DFT results

the reaction N2H4* → 2 NH2* on Rh(211) precovered with 1.7 (EtCp) per nm², 1.78 nm² cell | rev-vdW-DF2 (remark: this method missed its lab check on clean surfaces' barriers) | activation barrier relative to the adsorbed reactant: 0.29 eV | reverse activation energy relative to the separately adsorbed products: 2.53 eV
MoO₂(a) → MoO(a) + O(a) on the Mo(110) surface with a preadsorbed carbon density of 7.1 atoms/nm², cell cross-section 1.12 nm^2 | RPBE//rev-vdW-DF2 (remark: the surface itself rearranges; the layer has a lower arrangement that the search missed; the search may have missed a lower arrangement of the layer; may include a further rebuilding of the surface) | activation barrier relative to the adsorbed reactant: 1.26 eV
elementary step NH₃* → NH₂* + H* on the Ru(0001) surface precovered by 1.9 Me-amd nm⁻², 1.59 nm² cell, Me-amd: N,N'-dimethylacetamidinate | RPBE//rev-vdW-DF2 | activation barrier relative to the adsorbed reactant: 1.20 eV | reverse activation energy relative to the separately adsorbed products: 1.60 eV
CH₂CHCH(CH₂)O(ads) → CH₂CCH(CH₂)O(ads) + H(ads) on the Ir(100) surface | r²SCAN+rVV10//rev-vdW-DF2 (remark: the same calculation in rev-vdW-DF2 missed its lab check) | activation barrier relative to the adsorbed reactant: 0.52 eV